Computed values

With r²SCAN+rVV10, we obtain for the 4H-SiC(000-1) slab whose top C atoms each carry one H, after adsorbing 2.0 HF per nm² (A = 0.98 nm² per surface cell) (remark: a rebuilt layer, which a real surface needn't reach; from a provisional projection; on the hexagonally stacked one of this polytype's two terraces) a mean ICOHP per H–C bond, added H with 1 C neighbours of -8.96 eV and a mean ICOBI per H–C bond, added H with 1 C neighbors of 0.88.